We ran DFT (PBEsol) on a neutral Fe antisite on the Co site in CoFe7 (#229) (32-atom cell, Fe-rich growth conditions) (remark: doubtful: it includes the strain energy of another functional's geometry) and found that its E_f is 0.2 eV.

We ran DFT (PBEsol) on a neutral C antisite on the N site (site 2 of 3) in CN5Zr6 (#10) (24-atom simulation cell, with respect to the elemental phases) and found that its E_f is 1.9 eV.

We ran PET-MAD-S 1.6 (machine-learned potential) on a neutral As vacancy (site 2 of 5) in GaAl5PAs5 (Pm) (24-atom cell, from the pure elements) and found that its E_f is 4.1 eV.

We ran PET-OMat-S (machine-learned potential) on a neutral As monovacancy (site 4 of 4) in As4In5N (#8) (30-atom simulation cell, with respect to the elemental phases) and found that its E_f is 1.8 eV.

When a neutral Te antisite on the Mo site in 2H-MoTe2 (#194) (-2% biaxial (0001) strain, 24-atom supercell, Te-rich conditions) is calculated with DFT (LDA), the E_f is 2.8 eV.

We ran PET-OMat-S (machine-learned potential) on a neutral Hf-on-Ti antisite (site 1 of 3) in Hf4Ti3IrSi8 (Pm) (32-atom cell, from the pure elements) and found that its E_f is 0.0 eV.

We ran PBEsol+D3(BJ) on a neutral O monovacancy (site 4 of 6) in alpha-Bi2O5Se (#39) (32-atom simulation cell, with respect to the elemental phases) (remark: doubtful: it includes the strain energy of another functional's geometry) and found that its E_f is 2.1 eV.

When a neutral interstitial H atom in Al2N3Sc (#164) (36-atom simulation cell, with respect to the elemental phases) is calculated with DFT (r2SCAN) (remark: doubtful: it includes the strain energy of another functional's geometry), the E_f is 1.9 eV.

We ran MACE-MPA-0 (machine-learned potential) on a neutral Br antisite on the Cl site in a sheet of BrClN2Ti2 (24-atom simulation cell, with respect to the elemental phases) and found that its E_f is 0.4 eV.

We ran DFT (PBEsol) on a neutral Al vacancy in AlSb (F-43m) (54-atom cell, Sb-rich) and found that its E_f is 2.2 eV.

When a neutral La monovacancy in LaNiSi (#109) (30-atom simulation cell, with respect to the elemental phases) is calculated with DFT (r2SCAN) (remark: doubtful: it includes the strain energy of another functional's geometry), the E_f is 4.1 eV.

When a neutral O self-interstitial in ferroelectric orthorhombic O2Zr (24-atom cell, Zr-rich growth conditions) is calculated with optB88-vdW (remark: doubtful: it includes the strain energy of another functional's geometry), the E_f is 7.1 eV.

When a neutral In antisite on the Ga site in As2GaIn (#156) (36-atom simulation cell, with respect to the elemental phases) is calculated with DFT (PBEsol), the E_f is 0.1 eV.

We ran PBE+D3(BJ) on a neutral Se vacancy (site 2 of 3) in In4Se3S (P3m1) (32-atom cell, from the pure elements) and found that its E_f is 2.3 eV.

When a neutral O monovacancy in O3Y2 (#167) (30-atom cell, O-rich growth conditions) is calculated with MACE-MPA-0+D3(BJ) (machine-learned potential), the E_f is 6.9 eV.

When a neutral Ta antisite on the Hf site in C3HfNbTa (#156) (24-atom simulation cell, with respect to the elemental phases) is calculated with DFT (r2SCAN), the E_f is 1.1 eV.

When a neutral Sb antisite on the Sn site in rock salt SbSn (32-atom cell, Sb-rich growth conditions) is calculated with PET-OMAD-S (machine-learned potential), the E_f is 0.1 eV.

We ran DFT (PBEsol) on a neutral Sr monovacancy in LaO6RuSr2 (#148) (30-atom simulation cell, with respect to the elemental phases) (remark: not the ground state) and found that its E_f is 6.5 eV.

When a neutral Sc antisite on the Mg site in B2 MgSc (32-atom cell, Mg-rich growth conditions) is calculated with PET-MAD-S 1.6 (machine-learned potential), the E_f is 0.6 eV.

We ran PET-OMat-S (machine-learned potential) on a neutral Ge-on-C antisite in Si2CGe (R3m) (under +0.5% of biaxial strain in the (0001) plane (on the ordered crystal's own axes), 28-atom cell, from the pure elements) and found that its E_f is -0.7 eV.

We ran PET-OMat-S (machine-learned potential) on a neutral W vacancy in WMoSe2Te2 (P3m1) (24-atom cell, from the pure elements) (remark: doubtful: it includes the strain energy of another functional's geometry) and found that its E_f is 2.6 eV.

We ran DFT (PBEsol) on a neutral N self-interstitial in HfNTi (#65) (24-atom simulation cell, with respect to the elemental phases) (remark: doubtful: it includes the strain energy of another functional's geometry) and found that its E_f is -3.3 eV.

When a neutral Si monovacancy (site 2 of 2) in Ge3Si (#156) (32-atom cell, Ge-rich growth conditions) is calculated with revTPSS (remark: doubtful: it includes the strain energy of another functional's geometry), the E_f is 2.3 eV.

When a neutral Ge vacancy in Ge2SnSiO8 (Immm) (36-atom cell, from the pure elements) is calculated with DFT (PBEsol), the E_f is 11.3 eV.

When a neutral Al antisite on the In site in AlInN4Sc2 (#25) (32-atom simulation cell, with respect to the elemental phases) is calculated with r2SCAN+rVV10 (remark: doubtful: it includes the strain energy of another functional's geometry), the E_f is -2.9 eV.

We ran MACE-MPA-0 (machine-learned potential) on a neutral Se antisite on the Hg site in Hg4SeTe3 (#215) (32-atom simulation cell, with respect to the elemental phases) and found that its E_f is 1.1 eV.

When a neutral O vacancy (site 2 of 2) in BaO2 (Pnma) (24-atom cell, O-rich) is calculated with DFT (r2SCAN), the E_f is 0.7 eV.

When a neutral Nb monovacancy in C3HfNbW2 (#160) (28-atom simulation cell, with respect to the elemental phases) is calculated with DFT (PBE), the E_f is 4.7 eV.

We ran revPBE on a neutral Se antisite on the S site (site 1 of 3) in a sheet of S3SeSn2 (36-atom simulation cell, with respect to the elemental phases) (remark: doubtful: it includes the strain energy of another functional's geometry) and found that its E_f is 0.1 eV.

When a neutral Te monovacancy (site 3 of 5) in a sheet of Bi2Sb2SeTe5 (20-atom simulation cell, with respect to the elemental phases) is calculated with DFT (PBE) (remark: doubtful: it includes the strain energy of another functional's geometry), the E_f is 1.6 eV.

When a neutral O monovacancy (next to 1 Fe, 1 Li and 1 V) in FeLi2MnO8V2 (#12) (42-atom simulation cell, with respect to the elemental phases) is calculated with DFT (PBEsol), the E_f is 5.3 eV.

We ran MS2 on a neutral Mg-on-Sn antisite in MgSnN2 (R3m) (28-atom cell, from the pure elements) and found that its E_f is 0.5 eV.